Calculated properties

At the DFT-PBE level, Co2IrSi6 (Immm) shows an enthalpy of formation of -0.47 eV/atom.

According to DFT-PBE, tetragonal barium titanium oxide (P4mm, no. 99) has an enthalpy of formation of -3.08 eV/atom. Experimentally, it has a formation enthalpy of -394.8 kcal/mol.

At the DFT (LDA) level, GaAlBN3 (Cm) shows an enthalpy of formation of -0.81 eV/atom.

At the DFT-PBEsol level, rhombohedral yttrium orthoscandate (R32, no. 155) shows an enthalpy of formation of -3.61 eV/atom.

According to DFT (LDA), tetragonal TiZrSr₂O₆ (P4mm, no. 99) (remark: doubtful: it includes the strain energy of another functional's geometry) has an enthalpy of formation of -3.59 eV/atom.

According to AM05, trigonal GeSi₃O₈ (P3m1, no. 156) has an enthalpy of formation of -2.34 eV/atom.

According to MACE-MPA-0 (machine-learned potential), ZrMoS2 (Pmm2) has an enthalpy of formation of -0.92 eV/atom.

At the DFT-PBE level, cubic BST 50/50 (Fm3̄m, no. 225) shows an enthalpy of formation of -3.11 eV/atom.

According to MACE-MPA-0 (machine-learned potential), Sn4S7Te (R3m) has an enthalpy of formation of -0.33 eV/atom.

At the DFT-r2SCAN level, orthorhombic lead titanium oxide (Amm2, no. 38) shows an enthalpy of formation of -2.58 eV/atom. As measured, PbTiO3 (macedonite, P4mm) has a formation enthalpy of -1198.7 kJ/mol (298.15 K).

At the MACE-MPA-0 (machine-learned potential) level, trigonal CuCo (P3̄m1, no. 164) shows an enthalpy of formation of 0.06 eV/atom.

According to DFT-r2SCAN, cubic perovskite lead metastannate has an enthalpy of formation of -1.55 eV/atom.

According to vdW-DF-cx, monoclinic Ru₂GeSi (P2₁, no. 4) (remark: doubtful: it includes the strain energy of another functional's geometry) has an enthalpy of formation of -0.41 eV/atom.

According to LAK, trigonal MoWN₂ (P3̄m1, no. 164) (remark: doubtful: it includes the strain energy of another functional's geometry) has an enthalpy of formation of -0.25 eV/atom.

According to MACE-MPA-0 (machine-learned potential), rhombohedral VTiCSi (R3m, no. 160) has an enthalpy of formation of -0.60 eV/atom.

At the SevenNet-0+D3(BJ) (machine-learned potential) level, InGaS2 (R3m) shows an enthalpy of formation of -0.64 eV/atom.

At the PBE+D3(BJ) level, trigonal As₈Se₃S (P3m1, no. 156) shows an enthalpy of formation of -0.04 eV/atom.

According to PBE+D3(BJ), monoclinic Mo₄S₇Se (Cm, no. 8) has an enthalpy of formation of -0.98 eV/atom.

According to PW91, TaWMo2N4 (P3m1) (remark: doubtful: it includes the strain energy of another functional's geometry) has an enthalpy of formation of -0.29 eV/atom.

At the optB88-vdW level, Hf3NbTi2N6 (C2/m) shows an enthalpy of formation of -1.95 eV/atom.

At the vdW-DF-cx level, rhombohedral NbHfPb₂O₆ (R3m, no. 160) (remark: doubtful: it includes the strain energy of another functional's geometry) shows an enthalpy of formation of -2.54 eV/atom.

According to optB86b-vdW, hexagonal tantalum(III) nitride (P6₃/mmc, no. 194) has an enthalpy of formation of -1.14 eV/atom. Experimentally, TaN (phase not stated) has a formation enthalpy of -58.2 kcal/mol (298 K).

At the DFT-PBE level, hexagonal TiHfN₂ (P6̄m2, no. 187) shows an enthalpy of formation of -1.64 eV/atom.

According to DFT-PBE, rhombohedral MoNbTaP₃ (R3, no. 146) (remark: doubtful: it includes the strain energy of another functional's geometry) has an enthalpy of formation of -0.87 eV/atom.